DFT results

Li3MgGeP3 (Cc) by LAK -> band gap calculated with the LAK functional 1.05 eV
tetragonal BaISi (#82) by r2SCAN -> calculated band gap 1.02 eV